First-principles data

When zirconium diphosphide (Pnma) is calculated with HSE06+SOC, the undoped electrical conductivity over relaxation time along the a axis at room temperature is 140 ×10¹⁸ per Ω m s, the undoped electrical conductivity over relaxation time along the a axis at 600 K is 140 ×10¹⁸ per Ω m s, the undoped electrical conductivity over relaxation time along the a axis at 900 K is 140 ×10¹⁸ per Ω m s, the conductivity-to-relaxation-time ratio (undoped, b direction, 300 K) is 130 ×10¹⁸ per Ω m s, the conductivity-to-relaxation-time ratio (undoped, b direction, 600 K) is 130 ×10¹⁸ per Ω m s and the conductivity-to-relaxation-time ratio (undoped, b direction, 900 K) is 130 ×10¹⁸ per Ω m s. We ran r²SCAN+rVV10 on CaLaPS (R3m) (at 600 K) and found that its cubic-to-harmonic force ratio in percent at classical thermal displacements is 23, its four-phonon percentage of the total scattering rate of heat-carrying phonons is 12 and its percentage of lattice thermal conductivity from wave-like tunnelling is 4.